PET-OMat-S (machine-learned potential) gives Au₂CdZn (P4/mmm) (P4/mmm starting geometry) a volume per atom of 17.8 Å³ per atom.
HSE06+D3 gives C₈H₈OSe₂ (P1̄) (at 0.5 gigapascals) a d_max from C to its first coordination shell of 1.505 Å and a volume change of -4.074 %.
PET-OMat-S (machine-learned potential) gives HgMg₄Se₅ (I4/mmm) a bulk modulus B0 of 57 GPa.
MS0 predicts that Ga5B2P4Sb3 (R3m) (remark: doubtful: it includes the strain energy of another functional's geometry) has an E_f of -0.11 eV/atom.